DFT results

melt-quenched amorphous In<sub>5</sub>Ge<sub>9</sub>As<sub>5</sub>Se<sub>81</sub> / r2SCAN with HSE06's shift (remark: a learned potential made the glass) / refractive index n at λ = 1550 nm 2.698
melt-quenched amorphous (In<sub>2</sub>O<sub>3</sub>)<sub>0.818</sub>(ZnO)<sub>0.182</sub> / r2SCAN+rVV10 (remark: a learned potential made the glass) / mass density 6.667 g cm⁻³ / elastic modulus 93.3 GPa / mean cationic coordination number ⟨CN⟩ 5.45 / avg. bond length 2.144 Å / energy of formation from the elements -1.74 eV/atom
amorphous Sn72In28 oxide / r2SCAN with HSE06's shift (remark: a learned potential made the glass) / refractive index n at λ = 633 nm 2.103
amorphous Co68B23Nb9 / r2SCAN meta-GGA (remark: a learned potential made the glass) / mass density 8.326 g cm⁻³ / avg. bond length 2.430 Å / energy of formation from the elements -0.0266 eV/atom
melt-quenched amorphous (SnO<sub>2</sub>)<sub>0.607</sub>(Ga<sub>2</sub>O<sub>3</sub>)<sub>0.19</sub>(GeO<sub>2</sub>)<sub>0.202</sub> / r2SCAN with HSE06's shift (remark: a learned potential made the glass) / calculated Tauc-plot optical bandgap 2.48 eV / refractive index n at λ = 633 nm 2.012
melt-quenched amorphous Ge<sub>38</sub>As<sub>31</sub>Se<sub>31</sub> / r2SCAN+rVV10 (remark: a learned potential made the glass) / mass density 4.777 g cm⁻³ / elastic modulus 35.5 GPa / mean number of nearest neighbours 3.07 / avg. bond length 2.456 Å / energy of formation from the elements -0.0267 eV/atom
amorphous Si22Ge19As7Se52 / r2SCAN with HSE06's shift (remark: a learned potential made the glass; this method failed a lab check: Tauc gap, between like materials) / calculated Tauc-plot optical bandgap 1.53 eV
melt-quenched amorphous (Ta<sub>2</sub>O<sub>5</sub>)<sub>0.333</sub>(TeO<sub>2</sub>)<sub>0.667</sub> / r2SCAN+rVV10 (remark: a learned potential made the glass) / mass density 6.567 g cm⁻³ / elastic modulus 75.1 GPa / mean cationic coordination number ⟨CN⟩ 4.86 / avg. bond length 1.956 Å / energy of formation from the elements -2.14 eV/atom
a-Co<sub>60</sub>Zr<sub>20</sub>Ta<sub>11</sub>Cr<sub>9</sub> / r2SCAN meta-GGA (remark: a learned potential made the glass) / mass density 9.253 g cm⁻³ / mean number of nearest neighbours 12.4 / avg. bond length 2.712 Å / energy of formation from the elements 0.0246 eV/atom
melt-quenched amorphous Hf<sub>0.52</sub>La<sub>0.25</sub>Si<sub>0.23</sub>O<sub>0.823</sub>N<sub>0.701</sub> / r2SCAN with HSE06's shift (remark: a learned potential made the glass) / calculated Tauc-plot optical bandgap 3.73 eV / refractive index n at λ = 633 nm 2.236
amorphous Y86Nb14 oxide / r2SCAN+rVV10 (remark: a learned potential made the glass) / mass density 5.129 g cm⁻³ / elastic modulus 115 GPa / mean cationic coordination number ⟨CN⟩ 6.23 / avg. bond length 2.249 Å / energy of formation from the elements -3.69 eV/atom
melt-quenched amorphous (HfO<sub>2</sub>)<sub>0.54</sub>(SiO<sub>2</sub>)<sub>0.24</sub>(TiO<sub>2</sub>)<sub>0.11</sub>(ZrO<sub>2</sub>)<sub>0.11</sub> / r2SCAN with HSE06's shift (remark: a learned potential made the glass) / calculated Tauc-plot optical bandgap 4.45 eV / refractive index n at λ = 633 nm 1.995
melt-quenched amorphous Ga<sub>13</sub>Ge<sub>18</sub>As<sub>27</sub>Te<sub>34.4</sub>Se<sub>7.6</sub> / HSE06 hybrid DFT (remark: a learned potential made the glass) / calculated bandgap without tail states 1.53 eV
melt-quenched amorphous (HfO<sub>2</sub>)<sub>0.67</sub>(SiO<sub>2</sub>)<sub>0.33</sub> / r2SCAN meta-GGA (remark: a learned potential made the glass) / zero-frequency dielectric constant 12.4
melt-quenched amorphous Si<sub>0.83</sub>Mg<sub>0.17</sub>O<sub>1.67</sub>N<sub>0.107</sub> / r2SCAN with HSE06's shift (remark: a learned potential made the glass) / calculated Tauc-plot optical bandgap 6.52 eV / refractive index n at λ = 633 nm 1.538
melt-quenched amorphous (SiO<sub>2</sub>)<sub>0.795</sub>(B<sub>2</sub>O<sub>3</sub>)<sub>0.145</sub>(P<sub>2</sub>O<sub>5</sub>)<sub>0.06</sub> / r2SCAN with HSE06's shift (remark: a learned potential made the glass) / calculated Tauc-plot optical bandgap 8.15 eV / refractive index n at λ = 633 nm 1.472
melt-quenched amorphous As<sub>30</sub>Te<sub>26</sub>Se<sub>20</sub>S<sub>24</sub> / r2SCAN with HSE06's shift (remark: a learned potential made the glass) / refractive index n at λ = 1550 nm 3.145
melt-quenched amorphous P<sub>11</sub>Se<sub>89</sub> / r2SCAN meta-GGA (remark: a learned potential made the glass) / zero-frequency dielectric constant 9.11
amorphous Si38C35H17O10 at 1.880 g/cm³ / r2SCAN+rVV10 (remark: a learned potential made the glass) / elastic modulus 97.6 GPa / avg. bond length 1.861 Å / energy of formation from the elements -0.282 eV/atom / p -3.6 GPa
melt-quenched amorphous Hf<sub>0.73</sub>Si<sub>0.27</sub>O<sub>0.839</sub>N<sub>0.774</sub> / r2SCAN+rVV10 (remark: a learned potential made the glass) / mass density 8.311 g cm⁻³ / elastic modulus 150 GPa / mean cationic coordination number ⟨CN⟩ 5.47 / avg. bond length 2.060 Å / energy of formation from the elements -2.52 eV/atom
melt-quenched amorphous (SiO<sub>2</sub>)<sub>0.73</sub>(BaO)<sub>0.17</sub>(GeO<sub>2</sub>)<sub>0.1</sub> / r2SCAN with HSE06's shift (remark: a learned potential made the glass) / calculated Tauc-plot optical bandgap 6.17 eV / refractive index n at λ = 633 nm 1.557
melt-quenched amorphous Hf<sub>0.87</sub>Al<sub>0.13</sub>O<sub>1.267</sub>N<sub>0.445</sub> / r2SCAN with HSE06's shift (remark: a learned potential made the glass) / calculated Tauc-plot optical bandgap 3.88 eV / refractive index n at λ = 633 nm 2.267
amorphous Si82Ge10Ca8 oxide / r2SCAN+rVV10 (remark: a learned potential made the glass) / mass density 2.471 g cm⁻³ / elastic modulus 64.8 GPa / mean cationic coordination number ⟨CN⟩ 4.14 / avg. bond length 1.721 Å / energy of formation from the elements -2.87 eV/atom
melt-quenched amorphous (ZrO<sub>2</sub>)<sub>0.608</sub>(SiO<sub>2</sub>)<sub>0.287</sub>(Nb<sub>2</sub>O<sub>5</sub>)<sub>0.105</sub> / r2SCAN+rVV10 (remark: a learned potential made the glass) / mass density 4.475 g cm⁻³ / elastic modulus 105 GPa / mean cationic coordination number ⟨CN⟩ 5.59 / avg. bond length 2.009 Å / energy of formation from the elements -3.29 eV/atom
amorphous As17Te51Se32 / r2SCAN with HSE06's shift (remark: a learned potential made the glass) / refractive index n at λ = 1550 nm 4.268
amorphous La oxynitride with 23% N / r2SCAN meta-GGA (remark: a learned potential made the glass) / zero-frequency dielectric constant 28.4
amorphous silicon aluminum calcium oxide (Si0.76Al0.16Ca0.08O1.84) / r2SCAN+rVV10 (remark: a learned potential made the glass) / mass density 2.431 g cm⁻³ / elastic modulus 77.2 GPa / mean cationic coordination number ⟨CN⟩ 4.15 / avg. bond length 1.730 Å / energy of formation from the elements -3.03 eV/atom
melt-quenched amorphous (B<sub>2</sub>O<sub>3</sub>)<sub>0.429</sub>(MgO)<sub>0.314</sub>(ZrO<sub>2</sub>)<sub>0.257</sub> / r2SCAN with HSE06's shift (remark: a learned potential made the glass) / calculated Tauc-plot optical bandgap 5.74 eV / refractive index n at λ = 633 nm 1.709
melt-quenched amorphous As<sub>25</sub>Te<sub>38</sub>Se<sub>37</sub> / r2SCAN+rVV10 (remark: a learned potential made the glass) / mass density 5.013 g cm⁻³ / elastic modulus 16.5 GPa / mean number of nearest neighbours 2.31 / avg. bond length 2.569 Å / energy of formation from the elements 0.0430 eV/atom
amorphous SiAlON (28 at.% Si, 8.8 at.% Al, 51.2 at.% O and 12 at.% N) / r2SCAN+rVV10 (remark: a learned potential made the glass) / mass density 2.617 g cm⁻³ / elastic modulus 115 GPa / mean cationic coordination number ⟨CN⟩ 4.04 / avg. bond length 1.687 Å / energy of formation from the elements -2.57 eV/atom
melt-quenched amorphous Si<sub>0.81</sub>Ba<sub>0.19</sub>O<sub>0.301</sub>N<sub>1.006</sub> / r2SCAN+rVV10 (remark: a learned potential made the glass) / mass density 3.610 g cm⁻³ / elastic modulus 131 GPa / mean cationic coordination number ⟨CN⟩ 4.71 / avg. bond length 2.105 Å / energy of formation from the elements -1.56 eV/atom
melt-quenched amorphous (Nb<sub>2</sub>O<sub>5</sub>)<sub>0.504</sub>(Ta<sub>2</sub>O<sub>5</sub>)<sub>0.176</sub>(TiO<sub>2</sub>)<sub>0.319</sub> / r2SCAN+rVV10 (remark: a learned potential made the glass) / mass density 4.791 g cm⁻³ / elastic modulus 74.9 GPa / mean cationic coordination number ⟨CN⟩ 5.61 / avg. bond length 1.952 Å / energy of formation from the elements -2.95 eV/atom